First-principles data

## tetragonal rutile SnO<sub>2</sub>, O-site vacancy (V<sub>O</sub>), net spin 1 μB at charge +1 and 0 μB at charge 0
r²SCAN + one-dimensional multiphonon theory with HSE06 coupling results
remark: near or past the s-wave limit, so it only shows fast capture; such values missed their lab check badly, and real capture can be far faster
direct multiphonon-emission cross section for conduction-band electron capture at 300 K, q = +1: 2.7e-13 cm²

## SiH<sub>3</sub>Cl* dissociating into SiH<sub>3</sub>* and Cl* on Ru/Si-terminated RuSi (CsCl type) (110) precovered with 6.2 CO per square nanometre, 0.97 nm² cell
r²SCAN+rVV10//rev-vdW-DF2 results
remark: the same calculation in rev-vdW-DF2 missed its lab check on clean surfaces' barriers
transition-state energy referenced to the vapor-phase reactant: -0.36 eV
TS energy shift, covered minus clean surface, gas-referenced: 0.67 eV

## vapor-phase ligand metathesis of VCl4 with Si2H6 giving VHCl3 and SiH3SiH2Cl
ωB97X-D3(BJ) results
molar activation entropy from infinitely separated reactants along the doublet reaction path at 1 bar and 298 K: -150.3 J/(mol K)
zero-point vibrational energy contribution to the enthalpy of activation from separated reactants along the doublet path: 4.5 kJ mol⁻¹

## P42/mnm SnO<sub>2</sub> with [Se_Sn] = 1.1×10²¹ cm⁻³ (4.17% of Sn sites), periodic array of neutral dopants, at the undoped r2SCAN lattice, no spin-orbit coupling
LAK on r²SCAN geometries results
remark: not checked against measurements; one dopant per cell can't show mixed charge states
free carriers per dopant in the host bands: 0.00

## α-quartz GeO<sub>2</sub>, Y-N pair (Y<sub>Ge</sub>–N<sub>O</sub>), charge 0, spin 1, about C1 symmetry, nucleus: N with 1 Ge at 1.87 Å and 1 Y at 2.56 Å, part of the defect and with the most spin
hybrid DFT (HSE06) results
isotropic part of the nitrogen-14 hyperfine tensor: 16.8 MHz
¹⁴N dipolar HFCC A<sub>dip</sub> (A∥ = A<sub>iso</sub> + 2A_dip): -22.2 MHz
¹⁴N nuclear quadrupole coupling constant: -3.75 MHz
nuclear quadrupole coupling asymmetry η: 0.04
spin density integrated over the atom's Voronoi cell: 1.871 electrons
local s-channel spin population (PAW-sphere projection): 0.037 electrons

## baddeleyite-type HfO<sub>2</sub>, Hg substitutional on Hf (Hg<sub>Hf</sub>), charge -1, spin 1/2, about C1 symmetry, nucleus: O with 3 Hf at 2.13 to 2.20 Å and 1 Hg at 2.36 Å, 2.66 Å from the atom with the most spin
DD-PBE0 on HSE06 geometries results
a<sub>iso</sub>(¹⁷O): -18.7 MHz
A<sub>dip</sub>(¹⁷O) (A∥ = A<sub>iso</sub> + 2A_dip): -14.8 MHz
¹⁷O quadrupole coupling constant: -2.01 MHz
spin density integrated over the atom's Voronoi cell: 0.087 electrons

## solution-phase reaction H<sub>2</sub>O<sub>2</sub> + Si(OH)<sub>2</sub>(NHSiH<sub>3</sub>)<sub>2</sub> → SiH<sub>3</sub>(NH<sub>2</sub>) + Si(OH)<sub>2</sub>(OOH)(NHSiH<sub>3</sub>) (solvent: water), undissociated molecules at 1 mol/L in pure water, no explicit solvent
DLPNO-CCSD(T)/CBS//B3LYP-D4 plus ωB97M-V/SMD solvation results
remark: checked against only a few measurements
Gibbs free energy of reaction at 25 °C: -13.9 kJ mol⁻¹

## gaseous Pt(CO)2(NMe3)⁺, doublet, cation of: dicarbonyl(trimethylamine)platinum
ωB97X-D3(BJ) results
Hirshfeld charge on Pt: 0.32 e
lowest net charge of one carbonyl ligand from Hirshfeld population analysis: 0.13 e
most positive stockholder (Hirshfeld) charge on a single carbon monoxide ligand: 0.15 e
q<sub>Hirshfeld</sub>(NMe3): 0.40 e
Pt Hirshfeld spin population: 0.69
Hirshfeld spin population per carbonyl ligand (minimum value): 0.10

## reaction Rh(acac)(cod)* + O* → Rh(cyclo[CCH2CH2CHCHCH2CH2CH])(acac)* + OH* on Rh(211), acac: acetylacetonate, cod: 1,5-cyclooctadiene
harmonic transition-state theory on r²SCAN+rVV10//rev-vdW-DF2 results
remark: the same calculation in rev-vdW-DF2 missed its lab check on barriers; an adsorbate's ring lies on the surface, and has nearly left its metal; the slab's lower magnetic state isn't used
log10 of the reverse rate constant in s⁻¹ at 300 °C, per site at unit coverages: -3.2

## hydroxylated α-cristobalite SiO<sub>2</sub>(101) (single silanols, 4.9 OH/nm²), C atom (in a molecule with no bond to the surface; bonded to H, 2 C and Ir; one of 8 alike) of intact adsorbed (1,3-cyclohexadiene)(methylcyclopentadienyl)iridium, coverage 0.61 per nm²
PBEsol ΔSCF on r²SCAN+rVV10 geometries results
remark: its lab check passed, but had no case like this
BE(C 1s) relative to E<sub>vac</sub> of the surface prior to adsorption (single-line experimental calibration): 290.01 eV

## amorphous InGaO_x (In/Ga = 1/5), O atom (neighbours Ga at 1.86 Å (which has 4 O), Ga at 1.90 Å (5 O), Ga at 1.90 Å (5 O)), defect-free, quenched sample 6
DFT (r2SCAN) results
remark: not checked against measurements; a learned potential made the glass
initial-state O 1s core-level shift (CLS) from the mean O binding energy in the defect-free film: -0.08 eV

## ordered Hf<sub>0.5</sub>Zr<sub>0.5</sub>O<sub>2</sub> (Pc, monoclinic), N-La pair (N<sub>O</sub>–La<sub>Zr</sub>), polar orthorhombic phase, Hf and Zr in alternate (001) planes, charge +1, spin 1/2, on the O site with 2 Hf and 2 Zr at a mean 2.19 Å, about C1 symmetry, nucleus: O with 2 Zr at 2.01 to 2.24 Å and 1 Hf at 2.10 Å, 2.63 Å from the atom with the most spin
hybrid DFT (HSE06) results
smallest-magnitude principal value of the ¹⁷O hyperfine tensor: -1.50 MHz
¹⁷O principal hyperfine coupling constant (middle by magnitude): -1.68 MHz
principal component of A(¹⁷O) with the largest absolute value: -14.4 MHz
core-polarisation term of the isotropic ¹⁷O HFCC: 3.28 MHz